- InAs (F-43m) at a substitutional Cd doping level of 2.8×10²⁰ cm⁻³ (In-site dopant fraction x = 1.56%), ordered doping with neutral centers, lattice parameters constrained to undoped r2SCAN+rVV10 values, excluding spin-orbit coupling: DFT-r2SCAN (remark: the same calculation in HSE06 missed its lab check) calculated change in the band gap (undoped host with as many holes in jellium) 0.005 eV, rise of the absorption edge (undoped host with as many holes in jellium) 0.252 eV, optical effective mass (undoped host with as many holes in jellium) 0.470 m_e, unscreened plasma energy (undoped host with as many holes in jellium) 0.903 eV
- ZnO (P63mc) with Ti on 2.78% of the Zn sites (1.2×10²¹ cm⁻³), periodic array of neutral dopants, at the undoped r2SCAN lattice, no spin-orbit coupling: HSE06 on r2SCAN geometries (remark: this method missed its lab check) calculated change in the band gap (undoped host with as many electrons in jellium) -0.243 eV, rise of the absorption edge (undoped host with as many electrons in jellium) 1.733 eV, optical effective mass (undoped host with as many electrons in jellium) 0.514 m_e, unscreened plasma energy (undoped host with as many electrons in jellium) 2.51 eV
- Si3Ge:Ga (P-4m2, 12.5% of Ge sites, [Ga] = 1.5×10²¹ cm⁻³), ordered-alloy model without spin-orbit coupling, periodic arrangement of neutral dopant atoms, undoped bulk r2SCAN cell dimensions: HSE06 on r2SCAN geometries (remark: this method missed its lab check) calculated change in the band gap (undoped host with as many holes in jellium) -0.002 eV, optical effective mass (undoped host with as many holes in jellium) 0.374 m_e, unscreened plasma energy (undoped host with as many holes in jellium) 2.36 eV
- cubic SiC (3C, F-43m) doped with 7.6×10²⁰ cm⁻³ As (1.56% of the Si sites), neutral dopants on a regular lattice, r2SCAN cell of the dopant-free crystal, SOC off: DFT-r2SCAN (remark: the same calculation in HSE06 missed its lab check) calculated change in the band gap (undoped host with as many electrons in jellium) -0.006 eV, optical effective mass (undoped host with as many electrons in jellium) 0.343 m_e, unscreened plasma energy (undoped host with as many electrons in jellium) 1.74 eV
- crystalline silicon (Fd-3m) doped to 1.5×10²¹ cm⁻³ with substitutional bismuth (3.12 atomic percent), neutral dopants on a regular lattice, r2SCAN cell of the dopant-free crystal, SOC off: HSE06 on r2SCAN geometries (remark: this method missed its lab check) calculated change in the band gap (undoped host with as many electrons in jellium) -0.055 eV, optical effective mass (undoped host with as many electrons in jellium) 0.353 m_e, unscreened plasma energy (undoped host with as many electrons in jellium) 2.46 eV
- InAs (F-43m) at a substitutional Si doping level of 6.6×10²⁰ cm⁻³ (In-site dopant fraction x = 3.7%), ordered doping with neutral centers, lattice parameters constrained to undoped r2SCAN+rVV10 values, excluding spin-orbit coupling: DFT-r2SCAN (remark: the same calculation in HSE06 missed its lab check) calculated change in the band gap (undoped host with as many electrons in jellium) -0.009 eV
- O-substituted GaN (P63mc, N-site dopant fraction 6.25%, dopant concentration 2.7×10²¹ cm⁻³), neutral dopants on a regular lattice, r2SCAN cell of the dopant-free crystal, SOC off: LAK on r2SCAN geometries (remark: the same calculation in HSE06 missed its lab check) calculated change in the band gap (undoped host with as many electrons in jellium) -0.051 eV, rise of the absorption edge (undoped host with as many electrons in jellium) 2.135 eV, optical effective mass (undoped host with as many electrons in jellium) 0.625 m_e, unscreened plasma energy (undoped host with as many electrons in jellium) 2.46 eV
- GaAs (F-43m) at a substitutional Si doping level of 6.9×10²⁰ cm⁻³ (Ga-site dopant fraction x = 3.12%), neutral dopants on a regular lattice, r2SCAN cell of the dopant-free crystal, SOC off: HSE06 on r2SCAN geometries (remark: this method missed its lab check) calculated change in the band gap (undoped host with as many electrons in jellium) -0.016 eV
- SiGe (F-43m) at a substitutional In doping level of 2.2×10²⁰ cm⁻³ (Ge-site dopant fraction x = 0.926%), ordered-alloy model without spin-orbit coupling, periodic arrangement of neutral dopant atoms, undoped bulk r2SCAN cell dimensions: LAK on r2SCAN geometries (remark: the same calculation in HSE06 missed its lab check) calculated change in the band gap (undoped host with as many holes in jellium) 0.004 eV, optical effective mass (undoped host with as many holes in jellium) 0.305 m_e, unscreened plasma energy (undoped host with as many holes in jellium) 0.991 eV
- Si3Ge (P-4m2) with Sb on 6.25% of the Ge sites (7.5×10²⁰ cm⁻³), ordered alloy, periodic array of neutral dopants, at the undoped r2SCAN lattice, no spin-orbit coupling: LAK on r2SCAN geometries (remark: the same calculation in HSE06 missed its lab check) calculated change in the band gap (undoped host with as many electrons in jellium) 0.003 eV
- hexagonal 2H-WSe2 (P63/mmc) with W sites 2% occupied by V (3.2×10²⁰ dopants/cm³), layered bulk, periodic dopants (q = 0), undoped r2SCAN+rVV10 cell, w/o SOC: TASK on r2SCAN+rVV10 geometries (remark: the same calculation in HSE06 missed its lab check) calculated change in the band gap (undoped host with as many holes in jellium) 0.002 eV
- crystalline InGaZnO4 (R3m) containing 7.7×10²⁰ cm⁻³ of substitutional Zr on 6.25% of the Ga positions, crystal with separate Ga and Zn layers, neutral dopants in a periodic supercell, undoped r2SCAN lattice parameters, without SOC: TASK on r2SCAN geometries (remark: the same calculation in HSE06 missed its lab check) calculated change in the band gap (undoped host with as many electrons in jellium) -0.023 eV, rise of the absorption edge (undoped host with as many electrons in jellium) 0.906 eV, optical effective mass (undoped host with as many electrons in jellium) 0.399 m_e, unscreened plasma energy (undoped host with as many electrons in jellium) 1.63 eV
- c-Ge (Fd-3m) at a substitutional As doping level of 8.1×10²⁰ cm⁻³ (atomic fraction 1.85%), periodically repeated neutral dopants, lattice constants fixed at the undoped r2SCAN values, no SOC, L-point conduction band edge: DFT-r2SCAN (remark: the same calculation in HSE06 missed its lab check; the band edge that is followed isn't the host's outermost in this method) calculated change in the band gap (undoped host with as many electrons in jellium) -0.008 eV
- crystalline silicon (Fd-3m) doped to 1.5×10²¹ cm⁻³ with substitutional aluminum (3.12 atomic percent), neutral dopants on a regular lattice, r2SCAN cell of the dopant-free crystal, SOC off: HSE06 on r2SCAN geometries (remark: this method missed its lab check) calculated change in the band gap (undoped host with as many holes in jellium) 0.004 eV, optical effective mass (undoped host with as many holes in jellium) 0.393 m_e, unscreened plasma energy (undoped host with as many holes in jellium) 2.33 eV
- monoclinic β polymorph of Ga2O3 (C2/m) with Ga-site Zr doping (site fraction 8.33%, dopant density 3.2×10²¹/cm³), neutral impurity under periodic boundary conditions, site surrounded by 6 O, cell held at the undoped r2SCAN lattice, without spin-orbit coupling: HSE06 on r2SCAN geometries (remark: this method missed its lab check) calculated change in the band gap (undoped host with as many electrons in jellium) -0.297 eV, rise of the absorption edge (undoped host with as many electrons in jellium) 1.768 eV, optical effective mass (undoped host with as many electrons in jellium) 0.539 m_e, unscreened plasma energy (undoped host with as many electrons in jellium) 2.85 eV
- 2H-WSe2 (P63/mmc) with Nb on 12.5% of the W sites (2.0×10²¹ cm⁻³), bulk layered crystal, periodic array of neutral dopants, at the undoped r2SCAN+rVV10 lattice, no spin-orbit coupling: LAK on r2SCAN+rVV10 geometries (remark: the same calculation in HSE06 missed its lab check) calculated change in the band gap (undoped host with as many holes in jellium) 0.001 eV